Computed values

We ran PBEsol on the (112̄0) surface plane of Sc₂N in R3̄m (slab thickness = 9.6 Å) and found that its density of states N(E) averaged over approximately EF ± 0.2 eV is 1.012 states/eV per atom. We ran r2SCAN on the (100) surface of Ba2CdAsBi in Cmc21 (4.7 Å film) and found that its electron affinity is 1.39 eV. When the (100) surface plane of AgMoZr₆ in C2/m (slab thickness = 7.0 Å) is calculated with PET-OMat-S (machine-learned potential), the surface energy is 1.45 J m-2. When a slab cut parallel to the (110) plane of InPt₂Sc (approx. thickness 7 Å, Al instead of the outermost In) is calculated with HSE12s+SOC, the calculated Eg is 0.00 eV. We ran rMS-RPBEl on the (101) surface of CsHS in I4/m (12.0 Å film) (remark: doubtful: it includes the strain energy of another functional's geometry) and found that its surface energy is 0.08 J m-2. When a 2D form of Ac₂SiBr₂ in P3̄m1 (2-layer) is calculated with rVV10, the ionisation energy is 4.77 eV. When ordered Hf₂.₅Zr₀.₅Co₂ in P4/mmm is calculated with PBEsol (remark: without LO-TO splitting), the highest Γ-point phonon frequency is 187 cm^-1. When the (001) surface plane of BaAsF in Cmcm (slab thickness = 10.7 Å) is calculated with PET-MAD-S 1.6 (machine-learned potential), the surface energy is 0.48 J m-2. When Ca substituting for La (7-fold site) in La3BiO7 in Cmcm (1 in 12) is calculated with r²SCAN+D3(BJ) (remark: doubtful: it includes the strain energy of another functional's geometry), the energy of substitution is 3.70 eV. We ran r²SCAN+SOC on Ta2NbIr in P42/mmc and found that its density of states N(E) averaged over approximately EF ± 0.4 eV is 0.555 states/eV per atom. When neutral antisite Te on the Pt sublattice in Pt₃SeTe₅ in P31m (27 atoms/cell) is calculated with r2SCAN, the average nearest-neighbor outward relaxation at the defect site is 0.246 angstrom and the maximum host-atom displacement Δr_max is 0.342 angstrom. When a 2D form of V₂Pd₃S₈ in P3̄m1 (2-layer) is calculated with HSE06+D3, the average nearest-neighbor distance is 2.159 angstrom, the thickness excluding van der Waals radii is 14.88 angstrom and the mean interlayer spacing ⟨d⟩ is 6.895 angstrom.